First-principles data

Formula	Space group	System	Functional	Result	lab value
hexagonal Mn3Ge	P6_3/mmc, No. 194	-	PBEsol+DMFT	largest lasting moment of a d shell in the paramagnet 1.544 μB; largest instantaneous moment of a d shell 2.429 μB; mass enhancement of the quasiparticles 3.628	-
monoclinic LiCrS2	C2/m, No. 12	under an applied pressure of 3 GPa	PBEsol	largest spin moment on one atom 2.485 μB	LiCrS2 (P-3m1) at ambient pressure: ordered moment = 2.26 μB (for Cr, powder neutron diffraction)
BaSnF6	Fm-3m	+0.8% biaxial strain in the (111) plane	evGW@r2SCAN	calculated band gap 11.86 eV	-
SnGeSeTe	Pm	+1.5% biaxial strain in the (001) plane	r2SCAN+rVV10	longest distance from Ge to its first shell of neighbours 2.776 Å; strain normal to the (001) plane -0.666 %	-